Simulation summary

crystal & space group & functional & density of electronic states g(E) within roughly 0.4 eV on either side of the Fermi level [states/eV per atom] \\
\hline
tetragonal Mg₃La₄Ag & No. 123 & DFT-LDA & 1.022 \\